- amorphous Ga2O3, O atom (neighbours Ga at 1.84 Å (which has 4 O), Ga at 1.85 Å (4 O), Ga at 2.13 Å (5 O)), defect-free, quenched sample 7, 1 eV broadening, energy scale calibrated to ZnO's measured peak: LAK with a full core hole on r2SCAN geometries (remark: not checked against measurements; a learned potential made the glass) O K-edge absorption cross section at the 1st of 4 peaks 1.14 Mb, σ_peak (O K-edge, 2nd of 4 peaks) 0.87 Mb, absolute height of the 3rd of 4 oxygen K-edge absorption peaks 0.43 Mb, photoabsorption cross-section σ at O K-edge peak 4 of 4 0.39 Mb